DFT results

rhombohedral Cs2Tl2V2O7 (R-3m, rhombohedral) by r2SCAN meta-GGA => density 5.16 g/cm³, energy above competing phases 26 meV/atom, cohesive energy 4.85 eV/atom
hexagonal ZrMnAs (P-62m, hexagonal) by r2SCAN meta-GGA => root-mean-square Fermi velocity 2.49 10⁵ m/s, excess of the majority spin's squared plasma frequency over the minority's 0.0 eV²
LiScMo3O8 (P3m1) by r²SCAN+U => net moment 0.00 μB per atom
Sr2Pt2Al (Immm) by r2SCAN meta-GGA => energy of formation -0.94 eV per atom
cubic LiPd2Sb (Fm-3m, cubic) by r2SCAN meta-GGA => root-mean-square Fermi velocity 8.80 10⁵ m/s
tetragonal YbCu2Al2 (I4/mmm, tetragonal) by r2SCAN meta-GGA => density 6.89 g/cm³, energy above competing phases 35 meV/atom, cohesive energy 3.77 eV/atom, states at Fermi level 0.79 per eV per atom
tetragonal PbSbTe2 (P4/mmm, tetragonal) by r2SCAN meta-GGA => density 7.33 g/cm³, cohesive energy 2.67 eV/atom, states at Fermi level 0.571 per eV per atom
Ca4InSb (Pmn21) by r2SCAN meta-GGA => energy of formation -0.76 eV per atom
cubic KCaAs (F-43m, cubic), temperature: 300 by Boltzmann equation in PET-MAD, on a structure that the potential relaxed and DFT didn't => share of the lattice thermal conductivity that is tunnelling between modes at 300 K by the Boltzmann equation in a learned potential 7 %, share of the heat-carrying phonons' scattering that is by four-phonon collisions at 300 K by the Boltzmann equation in a learned potential 17 %, free path beyond which half of the heat is carried at 300 K by the Boltzmann equation in a learned potential 15.3 nm
hexagonal YZr3N2 (P6_3/mmc, hexagonal) by a learned potential, which relaxed it where DFT didn't => volume, as a learned potential alone relaxes it 16.69 Å³ per atom, formation energy, as a learned potential alone relaxes it -1.242 eV per atom, energy above rivals, as a learned potential alone relaxes it 87 meV per atom
Li3MgPb4 (Im-3m) by anisotropic Eliashberg theory in r²SCAN => superconducting temperature by anisotropic Eliashberg theory in r2SCAN 3.3 K
Zr2N (P42/mnm) by r2SCAN meta-GGA => density 6.74 g/cm³, energy above competing phases -34 meV/atom, cohesive energy 6.77 eV/atom, states at Fermi level 0.44 per eV per atom